Simulation summary

Calculations on LaScO₃ (perovskite) (film orientation: (001), biaxial strain: +2%, SG: P21/m, axes: pseudocubic, a ≤ b) with PBEsol on r2SCAN+rVV10 geometries (remark: not checked against measurements) yield a mean Born effective charge Z*_aa of La of 3.94 e, a mean Born effective charge Z*_bb of La of 4.32 e, a mean Born effective charge Z*_cc of La of 4.27 e, a mean Born effective charge Z*_aa of Sc of 4.00 e, a mean Born effective charge Z*_bb of Sc of 3.99 e and a mean Born effective charge Z*_cc of Sc of 4.17 e. With PBEsol on r2SCAN+rVV10 geometries, we obtain for LaAlO₃ (perovskite) (film orientation: (110), biaxial strain: +2%, SG: C2/c, axes: pseudocubic, a ≤ b) (remark: not checked against measurements) a mean Born effective charge Z*_aa of La of 4.38 e, a mean Born effective charge Z*_bb of La of 4.38 e, a mean Born effective charge Z*_cc of La of 4.48 e, a mean Born effective charge Z*_aa of Al of 2.94 e, a mean Born effective charge Z*_bb of Al of 2.94 e and a mean Born effective charge Z*_cc of Al of 2.94 e.